Simulation summary

We ran PBEsol+D3 on Al2 Ga1 In3 N6 (space group Cm) (remark: doubtful: it includes the strain energy of another functional's geometry) and found that its energy relative to the composition-weighted average of Al₅GaN₆ and In₅GaN₆ in their P31m forms is 20.62 meV/atom.